Computed values

N on C's site next to a vacancy of C in 4H-SiC (P63mc) (4H polytype, charge -1, on the C site with 4 Si at 1.89 Å and the C site with 4 Si at 1.88 to 1.90 Å) was studied in r²SCAN (remark: such values missed their lab check), where its initial-state C 1s core-level binding-energy shift relative to the perfect crystal, averaged over 2 atoms 2.7 Å from the defect center equals -0.49 eV, its initial-state C 1s core-level binding-energy shift relative to the perfect crystal, averaged over 2 atoms 3.6 Å from the defect center equals -0.62 eV, its C 1s binding energy shift relative to defect-free bulk in the initial-state approximation (single atom 3.8 Å from the defect centre) equals -0.35 eV, its initial-state C 1s core-level binding-energy shift relative to the perfect crystal, averaged over 2 atoms 4.0 Å from the defect center equals -0.11 eV, its initial-state C 1s core-level binding-energy shift relative to the perfect crystal, averaged over 2 atoms 4.3 Å from the defect center equals -0.59 eV and its initial-state C 1s core-level binding-energy shift relative to the perfect crystal, averaged over 2 atoms 4.4 Å from the defect center equals -0.29 eV.